Simulation summary

Q: What does DFT (r2SCAN) give for Rh₄La₁₃Sb₉Te₄ (R3, No. 146)?
A: The density ρ is 6.63 g cm⁻³, the energy relative to competing phases is 13 meV atom⁻¹, the cohesive energy (E_coh) is 4.95 eV per atom and the total DOS at the Fermi energy is 0.05 per eV per atom.

Task: estimate the DFT (r2SCAN) result for Tl₂SiB₂O₆ (R3̄m, No. 166).
Answer: formation energy -2.14 eV per atom

Task: estimate the DFT (r2SCAN) result for CrAs₂O₇ (C2, No. 5).
Answer: density ρ 4.38 g cm⁻³, energy relative to competing phases 38 meV atom⁻¹ and cohesive energy (E_coh) 4.38 eV per atom

Task: estimate the r2SCAN+rVV10 result for LiOH·2H₂O (Ama2, No. 40).
Answer: density ρ 1.44 g cm⁻³, energy relative to competing phases 16 meV atom⁻¹ and cohesive energy (E_coh) 3.69 eV per atom

Task: estimate the DFT (PBE) result for Ir₆Ce₂Ge (R3̄m, No. 166).
Answer: density ρ 15.43 g cm⁻³, energy relative to competing phases 56 meV atom⁻¹, cohesive energy (E_coh) 6.84 eV per atom and total DOS at the Fermi energy 1.43 per eV per atom

Task: estimate the DFT (r2SCAN) result for CrMnLiCl₆ (R3, No. 146).
Answer: atomic volume 21.1 Å3/atom

Q: What does derived from G0W0@HSE06 give for K2TlVS4 (I-42m) (start: HSE06)?
A: The Eg(G0W0) − Eg(HSE06) is 0.59 eV.

Q: What does DFT (r2SCAN) give for SnNiCu₂S₅ (R3m, No. 160)?
A: The magnetic moment is 0.00 Bohr magnetons per atom.

Task: estimate the DFT (PBE) result for Co₂Fe₃Lu (P6/mmm, No. 191).
Answer: atomic volume 14.1 Å3/atom

Q: What does DFT (r2SCAN) give for Mn₄ZrP₂ (P4₂/mnm, No. 136)?
A: The magnetic moment is 0.00 Bohr magnetons per atom.

Q: What does DFT (r2SCAN) give for Ir₂Ti₃Si₃ (Cmcm, No. 63)?
A: The density ρ is 8.58 g cm⁻³, the energy relative to competing phases is 80 meV atom⁻¹, the cohesive energy (E_coh) is 6.21 eV per atom and the total DOS at the Fermi energy is 0.60 per eV per atom.

Q: What does DFT (r2SCAN) give for Pt₂MnZnO₆ (Cmmm, No. 65)?
A: The density ρ is 9.20 g cm⁻³, the cohesive energy (E_coh) is 4.40 eV per atom and the total DOS at the Fermi energy is 0.166 per eV per atom.